With r2SCAN+rVV10, we obtain for a two-dimensional crystal of Sn₂HfF₈ (C2/m, monoclinic) (2 monolayers) an ionization potential of 6.77 eV. Calculations on the (101̄0) face of RaSr₂S₃ (P3̄m1, trigonal) (11.3 Å thick film) with PBEsol yield an ionization potential of 3.39 eV. Calculations on the (010) face of CsGeTaS₅ (P1̄, triclinic) (13.2 Å thick film) with PBEsol yield an ionization potential of 5.15 eV. With HSE06, we obtain for the (010) surface of MgSnZn2O4 (Cm) (8.4 Å film) (remark: doubtful: the cells may differ in a second way, such as a distortion that only some of them made, so their differences needn't come from the stated change) an ionization potential of 4.55 eV. Calculations on the (100) face of K₃VO₄ (I4̄2m, tetragonal) (8.3 Å thick film) with HSE06 yield an ionization potential of 5.88 eV. Calculations on a two-dimensional crystal of Bi₅SbSe₃Te₆ (Cm, monoclinic) (2 monolayers) with rev-vdW-DF2 (remark: doubtful) yield an ionization potential of 5.47 eV. Calculations on the (010) face of Hg₃STe₂ (Imm2, orthorhombic) (13.4 Å thick film) with PBEsol yield an ionization potential of 4.86 eV. Calculations on the (100) face of ordered GaAs₀.₅Sb₀.₅ (P2₁, monoclinic) (7.6 Å thick film) with r2SCAN yield an ionization potential of 4.45 eV. Experimentally, CdF2 (Fm-3m) has an ionisation energy of 11.7 eV (photoemission threshold, UPS). With r2SCAN+SOC, we obtain for the (110) surface of CdF2 (P42/mnm) (10.8 Å film) an ionization potential of 8.19 eV. Calculations on the (100) face of ordered GaP₀.₄Sb₀.₆ (Imm2, orthorhombic) (6.2 Å thick film) with r2SCAN yield an ionization potential of 5.13 eV. Calculations on the (010) surface of Ga2AlP2Sb (Cm) (8.0 Å film) with SCAN yield an ionization potential of 5.38 eV. With HSE06, we obtain for the (101̄0) face of AlGeO₃ (P3̄1m, trigonal) (4.2 Å thick film) an ionization potential of 7.42 eV. With MGGAC, we obtain for the (001) face of Al₂V₂O₇ (C2/c, monoclinic) (9.7 Å thick film) an ionization potential of 6.00 eV. With optPBE-vdW, we obtain for the (110) face of Sr₂MgBi₂ (Cmc2₁, orthorhombic) (9.4 Å thick film) an ionization potential of 3.37 eV. With r2SCAN+rVV10+SOC, we obtain for the (010) surface of Rb2CaBr4 (C2/m) (10.8 Å film) an ionization potential of 6.22 eV. Calculations on the (11-20) surface of Hf2N2Se (P63/mmc) (5.4 Å film) with r2SCAN yield an ionization potential of 6.35 eV.